compound; case; functional; remark; effective U parameter (correlation energy) [eV]
nitrogen substituting for oxygen in amorphous InGaZnO4 generated with a cooling rate of 270 K/ps; O site, original bond lengths 1.82 Å (Ga), 2.13 Å (In), 2.18 Å (In); HSE; "a learned potential made the glass; not checked against measurements, and a related check on crystals missed; a single hole may be bound too weakly; one site in one model"; 0.54